First-principles data

| crystal | case | theory | remark | log₁₀(k/s⁻¹), 2 M–H → H2 via the lowest barrier, charge state 0, 100 °C | log₁₀(k/s⁻¹), 2 M–H → H2 via the lowest barrier, charge state 0, 250 °C | log₁₀(k/s⁻¹), 2 M–H → H2 via the lowest barrier, charge state 0, 400 °C |
|---|---|---|---|---|---|---|
| doubly H-occupied O vacancy in low-density a-InGaZnO4, ρ = 5.24 g cm⁻³ | mean over sites | HISS + transition-state theory with r2SCAN prefactors | a learned potential made the glass; not checked against measurements | -7.3 | -1.5 | 1.8 |